Within DFT-LDA, chalcopyrite cadmium tin phosphide is found to have an E_f of -0.1 eV atom⁻¹. As measured, it has a formation enthalpy of -0.233 eV/atom.

Within DFT (PBE), Nb₂SiC (P4/mmm, #123) is found to have an E_f of 0.0 eV atom⁻¹.

TiMoN2 (P-3m1) was studied in PET-OMat-S (machine-learned potential), where its E_f equals -1.0 eV atom⁻¹.

PdTa₂S₄Se₂ (Cm, #8) was studied in DFT (PBEsol) (remark: doubtful: it includes the strain energy of another functional's geometry), where its E_f equals -0.9 eV atom⁻¹.

Within DFT (PBEsol), vacancy-ordered double perovskite cesium hafnium chloride is found to have an E_f of -2.1 eV atom⁻¹.

Within PET-OMat-S (machine-learned potential), La₁₂AlGaAs₂ (I4/mmm, #139) is found to have an E_f of -0.4 eV atom⁻¹.

PbGe₂Si₃C₃Sn₃ (Cm, #8) was studied in DFT (PBEsol) (remark: doubtful: it includes the strain energy of another functional's geometry), where its E_f equals 0.5 eV atom⁻¹.

Within DFT (PBEsol), Ga₃BP₄ (P4̄3m, #215) is found to have an E_f of -0.3 eV atom⁻¹.

Pb4SO3 (Pm) was studied in DFT-LDA (remark: doubtful: it includes the strain energy of another functional's geometry), where its E_f equals -1.0 eV atom⁻¹.

Zn2AsBr (P2) was studied in DFT-LDA (remark: doubtful: it includes the strain energy of another functional's geometry), where its E_f equals -0.4 eV atom⁻¹.

HfTi₃O₈ (I4̄2m, #121) was studied in DFT (PBEsol), where its E_f equals -3.2 eV atom⁻¹.

In2TeSe (P3m1) was studied in rev-vdW-DF2, where its E_f equals -0.4 eV atom⁻¹.

LaFe2P2 (I4/mmm) was studied in DFT (PBE) (remark: doubtful: it includes the strain energy of another functional's geometry), where its E_f equals -1.0 eV atom⁻¹.

Within DFT (PBE), Al₅PAs₄ (Imm2, #44) is found to have an E_f of -0.5 eV atom⁻¹.

Within vdW-DF, fluorite-type CoSi2 (Fm-3m) (remark: doubtful: it includes the strain energy of another functional's geometry) is found to have an E_f of -0.2 eV atom⁻¹. When CoSi2 (Fm-3m) is measured, the formation enthalpy is -24.6 kcal/mol (298 K).

EuO (Fm-3m) was studied in r2SCAN meta-GGA (remark: doubtful: it includes the strain energy of another functional's geometry), where its E_f equals -3.0 eV atom⁻¹. Experimentally, it has a formation enthalpy of -592 kJ/mol, or -3.068 eV/atom (298 K).